| Compound | Space group | Functional | Bulk modulus [GPa] |
|---|---|---|---|
| Fe₂H₂HfMgSi₂ | P4mm | DFT (PBEsol) | 138 |